When Y3SbO7 (Cmcm, No. 63) is calculated with DFT-r2SCAN, the strain at the best simple match to Si(001) is 3.7 %.